FeGa2Te4 [P-42m], -1.2% uniaxial strain along [001]
functional: PET-OMat-S (machine-learned potential)
remark: not the ground state
lowest optical phonon at the zone centre (negative if imaginary): 50.71 cm⁻¹

KAuC2 [P42/mmc], (001) in-plane biaxial strain of -2.4%
functional: r2SCAN meta-GGA
energy relative to the unstrained cell: 22.14 meV/atom
mean in-plane stress, positive in tension: -6.295 GPa

In3AlP4 [R3m], +2.25% shear strain between [11-20] and [0001]
functional: DFT (PBEsol)
remark: doubtful
mean electronic relative permittivity: 10.35
long-wavelength refractive index (mean over directions): 3.217

NbRuIrCo [Pmmm], P = 3 GPa
functional: PET-OMat-S (machine-learned potential)
lowest optical phonon at the zone centre (negative if imaginary): 137.2 cm⁻¹

CuBi2F8 [C2/m]
functional: DFT (PBEsol)
remark: without LO-TO splitting
highest zone-center phonon: 542 cm⁻¹

Zr2Ir [I4/mcm]
functional: r²SCAN+SOC
density of states within about 0.2 eV of the Fermi level: 1.009 states/eV per atom

W2MoRu [Fm-3m]
functional: r²SCAN+rVV10+SOC
formation energy: 0.19 eV per atom

Ta2CO [P-3m1]
functional: SevenNet-l3i5 (machine-learned potential)
shear modulus (Hill average): 98.13 GPa
Young's modulus (Hill average): 269.6 GPa
elastic constant C11: 469.2 GPa
elastic constant C12: 234.9 GPa
elastic constant C13: 298.3 GPa
elastic constant C33: 699.8 GPa